Computed values

compound & case & functional & remark & quadrupole coupling C_Q of ¹¹⁵In [MHz] \\
\hline
InGaZnO4 in a low-density amorphous state at 4.75 g/cm³ & In atom (bonded to 5 O at 2.07 to 2.37 Å), defect-free, melt-quenched sample 5 & HSE06 on r2SCAN geometries & such values missed their lab check, which had only other elements; a learned potential made the glass & 268 \\